Relaxed structures from a DFT study of the reaction AsH2C(CH3)3(g) → AsHC(CH3)3* + H* (dissociative adsorption; AsHC(CH3)3 goes to the Ga atom and H to the Sb atom) at two bonded surface atoms (bare Ga and bare Sb) on clean GaSb(110)

They can include metastable forms and reference structures, such as a clean host or a free molecule. Learned potentials proposed many of the starting structures, and made any amorphous part.

A slab (AsC4Ga30H23Sb30), relaxed in r2SCAN+rVV10 with the first 24 atoms held:
88
Lattice="12.9505 0 0 0 12.2098 0 0 0 27.5" pbc="T T F"
H 2.158 3.586 6
H 6.475 3.586 6
H 10.792 3.586 6
H 2.158 9.691 6
H 6.475 9.691 6
H 10.792 9.691 6
H 0 0.906 6.122
H 4.317 0.906 6.122
H 8.634 0.906 6.122
H 0 7.011 6.122
H 4.317 7.011 6.122
H 8.634 7.011 6.122
Ga 0 0 7.404
Ga 4.317 0 7.404
Ga 8.634 0 7.404
Sb 2.158 4.579 7.404
Sb 6.475 4.579 7.404
Sb 10.792 4.579 7.404
Ga 0 6.105 7.404
Ga 4.317 6.105 7.404
Ga 8.634 6.105 7.404
Sb 2.158 10.684 7.404
Sb 6.475 10.684 7.404
Sb 10.792 10.684 7.404
Ga 2.158 2.975 9.522
Ga 6.476 2.974 9.519
Ga 10.792 2.974 9.52
Ga 2.162 9.075 9.516
Ga 6.471 9.076 9.518
Ga 10.792 9.074 9.515
Sb 0 1.447 9.573
Sb 4.317 1.448 9.574
Sb 8.634 1.446 9.574
Sb 4.316 7.547 9.578
Sb 0.002 7.553 9.575
Sb 8.632 7.554 9.574
Sb 2.158 4.483 11.711
Sb 6.475 4.485 11.703
Sb 10.793 4.491 11.703
Ga 0.004 6.019 11.708
Ga 4.316 6.016 11.712
Ga 8.631 6.019 11.707
Sb 2.161 10.578 11.707
Sb 6.472 10.576 11.712
Sb 10.792 10.572 11.708
Ga 4.316 12.115 11.701
Ga 8.634 12.104 11.695
Ga 12.949 12.106 11.694
Sb 4.313 1.481 13.832
Sb 8.632 1.474 13.82
Sb 12.949 1.468 13.823
Ga 2.149 3.014 13.937
Ga 6.477 3.014 13.923
Ga 10.792 3.004 13.915
Sb 4.316 7.526 13.87
Sb 0.009 7.56 13.868
Sb 8.627 7.562 13.866
Ga 2.179 9.093 13.926
Ga 6.453 9.091 13.935
Ga 10.793 9.094 13.934
Ga 0.013 5.55 15.547
Ga 8.633 5.55 15.539
Ga 4.315 11.7 15.513
Ga 8.66 11.703 15.506
Ga 12.931 11.693 15.507
Ga 4.317 5.726 15.797
Sb 2.164 4.248 16.282
Sb 6.476 4.25 16.264
Sb 10.796 4.26 16.275
Sb 2.146 10.419 16.255
Sb 6.493 10.433 16.256
Sb 10.792 10.388 16.281
H 4.516 8.693 17.696
As 4.178 7.237 17.884
H 2.767 7.398 18.388
H 6.974 6.252 18.592
H 6.891 7.989 18.937
H 5.083 4.709 19.292
C 6.631 6.997 19.313
C 5.137 6.868 19.591
C 4.775 5.453 20.03
H 3.701 5.345 20.202
H 7.183 6.834 20.245
H 4.925 8.916 20.299
C 4.687 7.899 20.618
H 3.615 7.839 20.813
H 5.288 5.226 20.97
H 5.21 7.714 21.563

A slab (AsC4Ga30H23Sb30), relaxed in r2SCAN+rVV10 with the first 24 atoms held:
88
Lattice="12.9505 0 0 0 12.2098 0 0 0 27.5" pbc="T T F"
H 2.158 3.586 6
H 6.475 3.586 6
H 10.792 3.586 6
H 2.158 9.691 6
H 6.475 9.691 6
H 10.792 9.691 6
H 0 0.906 6.122
H 4.317 0.906 6.122
H 8.634 0.906 6.122
H 0 7.011 6.122
H 4.317 7.011 6.122
H 8.634 7.011 6.122
Ga 0 0 7.404
Ga 4.317 0 7.404
Ga 8.634 0 7.404
Sb 2.158 4.579 7.404
Sb 6.475 4.579 7.404
Sb 10.792 4.579 7.404
Ga 0 6.105 7.404
Ga 4.317 6.105 7.404
Ga 8.634 6.105 7.404
Sb 2.158 10.684 7.404
Sb 6.475 10.684 7.404
Sb 10.792 10.684 7.404
Ga 2.158 2.973 9.516
Ga 6.474 2.976 9.523
Ga 10.793 2.974 9.52
Ga 2.164 9.076 9.518
Ga 6.471 9.072 9.512
Ga 10.789 9.074 9.515
Sb 0 1.446 9.575
Sb 4.317 1.449 9.573
Sb 8.633 1.449 9.573
Sb 4.317 7.544 9.585
Sb 0.001 7.557 9.573
Sb 8.632 7.55 9.576
Sb 2.158 4.487 11.695
Sb 6.475 4.483 11.713
Sb 10.798 4.486 11.706
Ga 0.003 6.022 11.704
Ga 4.318 6.018 11.73
Ga 8.634 6.013 11.708
Sb 2.16 10.579 11.709
Sb 6.472 10.579 11.697
Sb 10.787 10.572 11.707
Ga 4.317 12.117 11.7
Ga 8.632 12.11 11.695
Ga 12.945 12.102 11.695
Sb 0 1.451 13.832
Sb 4.316 1.484 13.83
Sb 8.634 1.477 13.823
Ga 2.144 3.005 13.9
Ga 6.479 3.021 13.943
Ga 10.798 2.999 13.919
Sb 4.314 7.54 13.888
Sb 0.006 7.563 13.864
Sb 8.626 7.559 13.862
Ga 2.175 9.099 13.932
Ga 6.459 9.092 13.909
Ga 10.792 9.094 13.932
Ga 12.944 5.548 15.534
Ga 8.618 5.557 15.548
Ga 0.007 11.675 15.526
Ga 4.32 11.7 15.505
Ga 8.67 11.695 15.495
Ga 4.301 5.721 15.788
Sb 2.138 4.228 16.246
Sb 6.498 10.425 16.222
Sb 6.465 4.263 16.289
Sb 10.782 4.262 16.277
Sb 2.175 10.396 16.276
Sb 10.799 10.382 16.28
As 4.01 6.701 18.204
H 6.795 7.906 18.24
H 2.63 7.224 18.524
H 4.835 9.575 18.598
H 3.853 5.377 18.909
H 6.854 6.412 19.196
C 6.572 7.468 19.215
C 5.107 7.654 19.594
C 4.702 9.122 19.582
H 3.662 9.254 19.885
H 7.203 7.969 19.957
H 5.336 9.673 20.285
C 4.809 7.026 20.949
H 5.107 5.977 20.985
H 3.75 7.093 21.205
H 5.373 7.563 21.719
